Simulation summary

At the PBEsol+D3(BJ) level, Ga4N3P [P-6m2] (remark: doubtful: it relaxed to a cell whose proportions differ from the given one's by over 8%) shows a volume per atom of 16.8 Å³ per atom.